DFT results

| Compound | Symmetry | System | Method | Remark | Calculated smallest direct gap [eV] | experiment |
|---|---|---|---|---|---|---|
| KGaH2 | Cmcm | - | r²SCAN+D3(BJ)-ATM+SOC | - | 1.466 | - |
| LaCN2F | P21/m | (110) surface, 6.3 Å film | GGA-PBEsol | doubtful: the cells may differ in a second way, such as a distortion that only some of them made, so their differences needn't come from the stated change | 3.439 | - |
| ordered Cd0.8Hg0.2Se0.2Te0.8 | Cm | - | HSE | - | 0.773 | - |
| Ba2InO3Cl | P4/nmm | - | HSE | - | 4.153 | - |
| Ba2MgAl2As4 | C2/m | (010) slab, 8.1 Å thin film | HSE12 | - | 0.889 | - |
| ordered PtS0.5Se1.5 | P21/m | 2D sheet, 2-layer slab | r²SCAN+D3(BJ) | - | 1.010 | - |
| PtPdSe4 | C2/m | 2D sheet, 1L nanosheet | r²SCAN+D3(BJ) | - | 1.179 | - |
| Li2O | P42/mnm | - | HSE | - | 5.205 | - |
| PbPo | Fm-3m | (001) surface, 13.1 Å film | HSE12s | - | 1.092 | - |
| ZrMoSe4 | Cm | 2D sheet, 1L nanosheet | LDA | - | 0.386 | - |
| CsRbBr2F2 | I4mm | (100) surface, 6.2 Å film | r²SCAN | - | 1.066 | - |
| ZnAlSbTe | R3m | (11-20) slab, 8.7 Å thin film | HSE12 | - | 2.571 | - |
| ordered ZnS0.4Se0.2Te0.4 | I-4m2 | (100) slab, 4.0 Å thin film | HSE | - | 2.632 | - |
| Cs2LuAgF6 | Fm-3m | (110) surface, 9.7 Å film | WC | - | 2.642 | - |
| CaCl2-type PtO2 | - | - | TASK | - | 1.124 | - |
| LaAuS2 | R-3m | (10-10) surface, 7.7 Å film | N12-SX | - | 0.623 | - |
| Hf5S5Se3Te2 | Cm | - | r²SCAN+D3(BJ) | - | 0.376 | - |
| PdN2O6 | P21/c | - | rVV10 | - | 1.401 | - |
| Sr2Zn3As2O2 | I4/mmm | - | GGA-PBEsol | - | 0.694 | - |
| FePSe | P21/c | (001) slab, 10.6 Å thin film | r²SCAN | - | 0.234 | - |
| YNbO4 | P2/c | (010) slab, 10.8 Å thin film | HSE | - | 5.008 | bulk YNbO4 (C2/c): band gap = 4.1 eV |
| PbO2 | Pnma | (100) slab, 12.2 Å thin film | HSEsol+SOC | - | 0.940 | - |
| CdZn2Te3 | Imm2 | (010) slab, 13.2 Å thin film | r²SCAN+D4 | - | 1.908 | - |
| Ga6Te2Se3S | Cm | - | HSE06+D3(BJ) | - | 2.035 | - |